Within PET-OMat-S (machine-learned potential), EuLaPd2Sb2 in P-3m1 is found to have a formation energy of -1.05 eV per atom. Within AM05, NiRu₅ in P6̄m2 (+3.6% axial strain in the [11̄00] direction) is found to have a DOS near EF (about ±0.2 eV) of 0.957 states/eV per atom, a strain energy of 22.68 meV atom⁻¹ and an axial stress under uniaxial loading (tensile positive) of 15.56 GPa. Within DFT-PBEsol, Ag₂CuTa₄ in Cmmm is found to have a bulk modulus of 196 GPa. Within OFR2, Al₅Mg in P6̄2m is found to have a volume of 16.8 Å3/atom. Within PBEsol+SOC, MgC₂ in P6/mmm (in the unit cell of MgB₂) is found to have a DOS near EF (about ±0.2 eV) of 0.424 states/eV per atom and an avg. Fermi velocity vF of 7.600 10⁵ m/s. Within vdW-DF3-opt1, Sn₄Cu in Ccce (-2% axial strain in the [010] direction) is found to have a DOS near EF (about ±0.2 eV) of 0.456 states/eV per atom. Ga₂AgAsSe₂ in I4̄m2 was studied in DFT (LDA), where its bulk modulus equals 68 GPa. Within MACE-MPA-0 (machine-learned potential), HgLi₂GeS₂Te₂ in C2 is found to have a formation energy of -0.58 eV per atom.